Q: What does PBEsol give for the band of the bend of OH bonded to two Zn (mixed with the bend of OH bonded to Ga and In; the lower in wavenumber of 2 such; one mode per cell) at the reacting site after the step O-H* + AlMe3 → O-AlMe2* + CH4 on a-InGaZnO4 surface at a coverage of 6.9 OH/nm² (1.2 nm² cell) (remark: not checked against measurements; one small patch, and a learned potential made the glass; the product may have lower forms)?
A: The infrared intensity (per cell, field normal to the surface) is 0.1 km/mol.

Q: What does rev-vdW-DF2 give for the band of the antisymmetric C-H stretch of CH3 bonded to Al (2 modes per cell) at the reacting site after the step AlHMe2 → AlMe2* + H* on clean Mo(110) (1.1 nm² cell) (remark: not checked against measurements; the product may have lower forms)?
A: The infrared intensity (per cell, field normal to the surface) is 0.9 km/mol.